At the HSE06 hybrid DFT level, Si2N2O (Cmc21) (-1.5% biaxial strain in the (010) plane) shows a calculated band gap of 6.91 eV.
According to HSE06 hybrid DFT, CsLuSeTe (R3m) has a calculated band gap of 2.04 eV.
At the DFT-LDA level, BaZnGe3 (I4mm, tetragonal) shows a calculated band gap of 0.00 eV.
According to HSE06 hybrid DFT, chalcopyrite MgSnP2 has a calculated band gap of 2.14 eV.
According to r2SCAN meta-GGA, Mg3BN3 (P63/mmc) (+3% uniaxial strain along [1-100], other dimensions held) has a calculated band gap of 1.62 eV.
According to B1WC, AgCuSc2S4 (I-42m) has a calculated band gap of 2.52 eV.
According to WC, Al4GaN5 (Immm, orthorhombic) ((001) biaxial strain, ε = -3.6%) has a calculated band gap of 2.99 eV.
According to r2SCAN meta-GGA, Ca2IrCuN2 (Pmmm, orthorhombic) has a calculated band gap of 0.00 eV.